Computed values

| compound | space group | case | method | γ$_{surf}$ [J/m²] |
|---|---|---|---|---|
| Ni2AuCu8 | C2/m | (001) surface, 11.0 Å film | DFT (PBEsol) | 2.34 |
| GaZnSr(11$\bar{2}$0) surface | P6$_3$/mmc | thickness t = 4.5 Å | PET-OMat-S (machine-learned potential) | 0.71 |